First-principles data

amorphous InGaZnO4, Zn atom (bonded to 4 O; 3.71 Å from the defect) at interstitial H (charge -1; as a hydroxyl; nearest metals Zn at 2.1 Å, Ga at 2.4 Å, In at 2.5 Å, Zn at 2.6 Å and Zn at 2.7 Å) by r²SCAN (remark: such values missed their lab check; a learned potential made the glass; metals trap two of the electrons, and in HSE06 such forms are almost never as stable as charge +1; includes a lasting rearrangement of the glass) -> C_Q (e²qQ/h) of ⁶⁷Zn 33.0 MHz, quadrupolar asymmetry parameter ηQ 0.35